DFT results

Q: What does r²SCAN+rVV10 give for O3PbTi [C2/m, monoclinic]?
A: The elastic constant C46 is 18.0 GPa.

Task: estimate the r²SCAN+rVV10 result for C4H12AlLi [P21/c, monoclinic].
Answer: Vzz(Li) 0.087 ×10²¹ V/m², asymmetry parameter of the electric field gradient at Li 0.79, abs(CQ) for Li 0.084 MHz, highest nuclear quadrupole resonance frequency of lithium 0.046 MHz, Vzz(Al) 0.84 ×10²¹ V/m² and asymmetry parameter of the electric field gradient at Al 0.43

Task: estimate the r²SCAN result for AlLa3NiS7 [P63, hexagonal].
Answer: bulk elastic modulus 59 GPa

Q: What does r²SCAN give for NaPuSeS [R3m]?
A: The magnetization is 0.57 T.

Q: What does r²SCAN give for Dy2OS2 [Pnma, orthorhombic]?
A: The per-atom electron population of the occupied Dy(5d) states is 1.6, the occupied Dy 5d band center relative to the valence band maximum is -3.21 eV, the per-atom electron population of the occupied O(2p) states is 4.9, the occupied O 2p band center relative to the valence band maximum is -3.02 eV, the per-atom electron population of the occupied S(3p) states is 4.8 and the occupied S 3p band center relative to the valence band maximum is -1.74 eV.

Q: What does r²SCAN give for InMg4Pt15 [P4/mmm, tetragonal]?
A: The density of electronic states at εF is 0.89 per eV per atom.

Q: What does r²SCAN give for B2Co7Mg3 [R-3m, rhombohedral]?
A: The shortest Co–B bond length is 2.02 Å, the shortest Co–Co distance is 2.42 Å, the shortest Mg–Co bond length is 2.79 Å and the shortest Mg–B bond length is 2.85 Å.

Q: What does r²SCAN give for Ba2FO3Tm [P4/nmm, tetragonal] (remark: 4f levels left out)?
A: The energy above the convex hull is 0.0 meV per atom and the ρ is 6.71 g/cc.